First-principles data

Q: What does a mean-field microkinetic model on RPBE//rev-vdW-DF2 (worse than guessing on published processes) give for thermal ALD of Ir on Ir(111) from Ir(MeCp)(cod), then (CH3)2NNH2 (doses: 10 Pa for 2 s then 100 Pa for 10 s, with 5 s purges, cod: 1,5-cyclooctadiene) (remark: this model missed its lab check; the model has no sink for the precursor's carbon, so any that stays limits growth; no growth of Ir; that may be false, as this functional puts deposition too far uphill)?
A: The net Ir GPC at 300 °C is 0.00 atoms/nm² and the net Ir GPC at 400 °C is 0.00 atoms/nm².